Q: What does r2SCAN+rVV10 give for a surface O atom (bonded to H and Si, and to Si of the adsorbate; 3.3 Å below the adsorbate-free surface's top heavy atom) beside intact adsorbed SiH2 on α-cristobalite SiO2(101) surface with 2.4 OSi(CH3)3 and 2.4 OH groups per nm² (surface concentration Γ = 0.61 nm⁻²) (remark: one of several forms of this termination; at best metastable, as a reacted form is lower)?
A: The bonded O–H distance is 0.97 Å, the bonded O–Si distance is 1.68 Å and the oxygen–silicon bond distance to the adsorbate is 2.00 Å.